First-principles data

| Crystal | Symmetry | Case | Theory | Result |
|---|---|---|---|---|
| B1 MgO | - | pair made of substitutional N on the O site and substitutional Li on the Mg site, charge 0, spin 1, about C2v symmetry, nucleus: Li with 5 O at 1.96 to 2.16 Å and 1 N at 2.28 Å, part of the defect, 2.28 Å from the atom with the most spin | r2SCAN on HSE06 geometries | isotropic ⁷Li hyperfine coupling a -1.33 MHz; axial ⁷Li hyperfine coupling b (A∥ = a + 2b) 2.25 MHz; quadrupole coupling eQVzz/h of ⁷Li 0.02 MHz; net spin on the atom (in its Voronoi cell) 0.015 electrons |
| wurtzite GaN | P63mc | Li on Ga's site next to Sn on Ga's site, charge 0, spin 1/2, about C1 symmetry, nucleus: Li with 4 N at 1.94 to 2.34 Å, part of the defect, 2.34 Å from the atom with the most spin | hybrid DFT (HSE06) | isotropic ⁷Li hyperfine coupling a -4.60 MHz; axial ⁷Li hyperfine coupling b (A∥ = a + 2b) 3.01 MHz; quadrupole coupling eQVzz/h of ⁷Li -0.36 MHz; field-gradient asymmetry η 0.35; net spin on the atom (in its Voronoi cell) 0.026 electrons; net p spin on the atom (in its PAW sphere) 0.002 electrons |
| B4 ZnO | - | pair made of Li in an interstitial position and substitutional Ag on the Zn site, charge +1, spin 1/2, about Cs symmetry, nucleus: Li with 3 O at 1.83 to 1.95 Å, 5 Zn at 2.42 to 2.59 Å and 1 Ag at 2.60 Å, part of the defect, 2.6 Å from the atom with the most spin | DD-PBE0 on HSE06 geometries | isotropic ⁷Li hyperfine coupling a -1.71 MHz; axial ⁷Li hyperfine coupling b (A∥ = a + 2b) -0.70 MHz; quadrupole coupling eQVzz/h of ⁷Li -0.30 MHz; net spin on the atom (in its Voronoi cell) -0.004 electrons |
| beta-Ga2O3 | C2/m | Li on Ga's site next to Sn on Ga's site, charge +1, spin 1, on the Ga site with 4 O at a mean 1.84 Å and the Ga site with 6 O at a mean 2.00 Å, about Cs symmetry, nucleus: Li with 4 O at 1.83 to 1.93 Å, part of the defect, 1.93 Å from the atom with the most spin | r2SCAN on HSE06 geometries | isotropic ⁷Li hyperfine coupling a -3.18 MHz; axial ⁷Li hyperfine coupling b (A∥ = a + 2b) -1.05 MHz; quadrupole coupling eQVzz/h of ⁷Li 0.22 MHz; net spin on the atom (in its Voronoi cell) -0.009 electrons |
| wurtzite AlN | P6₃mc, No. 186 | pair made of substitutional Li on the Al site and substitutional Ca on the Al site, charge 0, spin 1/2, about C1 symmetry, nucleus: Li with 4 N at 1.87 to 2.04 Å, part of the defect, 2.04 Å from the atom with the most spin | DD-PBE0 on HSE06 geometries | isotropic ⁷Li hyperfine coupling a -4.71 MHz; axial ⁷Li hyperfine coupling b (A∥ = a + 2b) -2.40 MHz; net spin on the atom (in its Voronoi cell) 0.046 electrons |